Crystal & Symmetry & Method & Result \\
\hline
silver gold mercury phosphide AgAuHgP$_2$ & Cmcm & r2SCAN+rVV10 & G 21 GPa; modulus of elasticity 57 GPa \\
Ca3Ga2As4 & C2/c & DFT (r2SCAN) & average volume per atom 24 Å³ per atom \\